1. cubic BeAlB₃O₇ (P4̄3m): r2SCAN, at 300 K with vibrations phonon-corrected volume V at 300 K from the r2SCAN meta-GGA 8.15 Å³/atom